{"compound": "Re₈CrFeSi₆", "space_group": "No. 121", "method": "PBEsol+DMFT", "highest long-lived on-site d-electron moment in the paramagnetic (PM) phase [μ_B]": 1.377, "largest equal-time local magnetic moment of any d shell [μ_B]": 2.363}